First-principles data

crystal; space group; method; E_f [eV per atom]
CsLiBe2I3BrCl2; P1; r2SCAN+rVV10; -1.4